Compound & System & Theory & Remark & Adsorption energy, defined as E(adsorbate/surface) − E(surface) − E(free adsorbate) [eV] \\
\hline
Al2Me6 adsorbed on α-cristobalite SiO2(101) with 4.9 single silanols per nm² & associative (non-dissociative) adsorption at 0.61 nm⁻² & RPBE-D3//r²SCAN+rVV10 & the same calculation in r2SCAN+rVV10 missed its lab check; partly dissociated, with a bond stretched by over 18% & -0.54 \\
XeF2 on non-crystalline Al2O3 with 7.2 F per nm² & associative (non-dissociative) adsorption at 0.90 nm⁻² & rev-vdW-DF2//r²SCAN+rVV10 & not checked against measurements; one small patch, and a learned potential made the glass; the surface is metastable, as it has a lower form; at best metastable, as a reacted form is lower in r2SCAN+rVV10 & -1.21 \\
HNMe2 adsorbed on Ge(100)-(2×1), with one H on each dimer atom & associative (non-dissociative) adsorption at 0.78 nm⁻² & RPBE-D3//r²SCAN+rVV10 & not checked against measurements & -0.29 \\
NH3 on Si(111) terminated by one Cl atom per surface Si atom & associative (non-dissociative) adsorption at 0.87 nm⁻² & rev-vdW-DF2//r²SCAN+rVV10 & not checked against measurements & -0.12 \\